DFT results

HSEsol run on MgO in Fm-3m, No. 225 finished: maximum phonon frequency at Γ with the non-analytical term correction = 732 cm-1, Γ-point LO phonon wavenumber = 732 cm-1; vs measured: zone-centre LO phonon = 92.2 meV
B3LYP run on InTe-II (remark: the same as without the splitting, since it is a metal in B3LYP) finished: maximum phonon frequency at Γ with the non-analytical term correction = 56.2 cm-1
r²SCAN+rVV10 run on rock-salt BaO finished: maximum phonon frequency at Γ with the non-analytical term correction = 411 cm-1, Γ-point LO phonon wavenumber = 411 cm-1; vs measured: zone-centre LO phonon = 425 cm⁻¹ (cubic)
SCAN run on rutile RuO₂ (remark: the same as without the splitting, since it is a metal in SCAN) finished: maximum phonon frequency at Γ with the non-analytical term correction = 721 cm-1
r²SCAN+rVV10 run on α-CsCl in Pm-3m finished: maximum phonon frequency at Γ with the non-analytical term correction = 165 cm-1, Γ-point LO phonon wavenumber = 165 cm-1; vs measured: zone-centre LO phonon = 165 cm⁻¹ (CsCl type, infrared reflectivity oscillator fit)
BLYP run on ferroelectric NaNO₂ finished: maximum phonon frequency at Γ with the non-analytical term correction = 1284 cm-1
r²SCAN+D4 run on Nb3Br8 in R-3m (remark: with PBEsol+U's ε∞) finished: maximum phonon frequency at Γ with the non-analytical term correction = 306 cm-1
HSE06+D3 run on rock-salt SrSe finished: maximum phonon frequency at Γ with the non-analytical term correction = 213 cm-1, Γ-point LO phonon wavenumber = 213 cm-1; vs measured: zone-centre LO phonon = 201 cm⁻¹
B3LYP run on layered LiCoO₂ in R-3m, No. 166 finished: maximum phonon frequency at Γ with the non-analytical term correction = 709 cm-1
r²SCAN0 run on zircon-type ErPO₄ finished: maximum phonon frequency at Γ with the non-analytical term correction = 1236 cm-1
BLYP run on RbClO3 in R3m (remark: it relaxed far from the starting structure) finished: maximum phonon frequency at Γ with the non-analytical term correction = 916 cm-1
PBE0 run on chalcopyrite ZnSnP₂ in I-42d, No. 122 finished: maximum phonon frequency at Γ with the non-analytical term correction = 371 cm-1
DFT-r2SCAN run on chalcopyrite CuInS₂ finished: maximum phonon frequency at Γ with the non-analytical term correction = 339 cm-1
RPBE run on xenotime YPO4 in I41/amd finished: maximum phonon frequency at Γ with the non-analytical term correction = 1115 cm-1
HSEsol run on rock-salt LiBr in Fm-3m finished: maximum phonon frequency at Γ with the non-analytical term correction = 342 cm-1, Γ-point LO phonon wavenumber = 342 cm-1; vs measured: zone-centre LO phonon = 325 cm⁻¹ (NaCl type, infrared reflectivity oscillator fit)
PBE+D3 run on trippkeite CuAs₂O₄ finished: maximum phonon frequency at Γ with the non-analytical term correction = 741 cm-1
r²SCAN+rVV10 run on α-Sn (remark: the same as without the splitting, since it has no polar mode) finished: maximum phonon frequency at Γ with the non-analytical term correction = 192 cm-1; vs measured: zone-centre LO phonon = 197 cm⁻¹ (α-Sn, diamond structure, degenerate with TO)
r²SCAN+D3 run on monoclinic Ga2S3 in Cc finished: maximum phonon frequency at Γ with the non-analytical term correction = 436 cm-1; vs measured: Ga2S3 (γ, F-43m): zone-centre LO phonon = 10.8 THz (298 K, infrared reflectivity)
RPBE run on rock-salt KI finished: maximum phonon frequency at Γ with the non-analytical term correction = 117 cm-1, Γ-point LO phonon wavenumber = 117 cm-1; vs measured: zone-centre LO phonon = 139 cm⁻¹ (rock-salt, single crystal, from assignment of second-order Raman spectra)
r²SCAN+D4 run on KNb3O8 in Cmcm finished: maximum phonon frequency at Γ with the non-analytical term correction = 1005 cm-1
DFT (LDA) run on fluorite CdF₂ finished: maximum phonon frequency at Γ with the non-analytical term correction = 390 cm-1, Γ-point LO phonon wavenumber = 390 cm-1; vs measured: zone-centre LO phonon = 384 cm⁻¹ (fluorite, single crystal, 295 K)
DFT-HSE06 run on 2H-WSe₂ finished: maximum phonon frequency at Γ with the non-analytical term correction = 319 cm-1
DFT-PBE run on BiTeI in P3m1, No. 156 finished: maximum phonon frequency at Γ with the non-analytical term correction = 147 cm-1
PBE0 run on zinc-blende GaN in F-43m finished: maximum phonon frequency at Γ with the non-analytical term correction = 751 cm-1, Γ-point LO phonon wavenumber = 751 cm-1; vs measured: zone-centre LO phonon = 741 cm⁻¹ (zincblende, 300 K, Raman scattering)
optB86b-vdW run on stannite-type Cu₂ZnSnSe₄ (remark: the same as without the splitting, since it is a metal in optB86b-vdW) finished: maximum phonon frequency at Γ with the non-analytical term correction = 218 cm-1
r²SCAN+D3 run on NaCl-type LiH finished: maximum phonon frequency at Γ with the non-analytical term correction = 1156 cm-1, Γ-point LO phonon wavenumber = 1156 cm-1; vs measured: zone-centre LO phonon = 1129 cm⁻¹ (6Li isotope, infrared reflectivity)
revPBE run on cubic CrN (remark: the same as without the splitting, since it is a metal in revPBE) finished: maximum phonon frequency at Γ with the non-analytical term correction = 510 cm-1
RPBE run on sulvanite Cu₃VS₄ finished: maximum phonon frequency at Γ with the non-analytical term correction = 436 cm-1
DFT-PBE run on URu2Si2 in I4/mmm (remark: the same as without the splitting, since it is a metal in PBE) finished: maximum phonon frequency at Γ with the non-analytical term correction = 438 cm-1
B3LYP run on 2H-SnS₂ (remark: it relaxed far from the starting structure) finished: maximum phonon frequency at Γ with the non-analytical term correction = 345 cm-1
PBEsol, harmonic, on the crystal relaxed again in that run on wurtzite BeO finished: maximum phonon frequency at Γ with the non-analytical term correction = 1083 cm-1; vs measured: zone-centre LO phonon = 32.7 THz
PBE+D3 run on KPb₂Cl₅ in P2₁/c, No. 14 (remark: it relaxed far from the starting structure) finished: maximum phonon frequency at Γ with the non-analytical term correction = 224 cm-1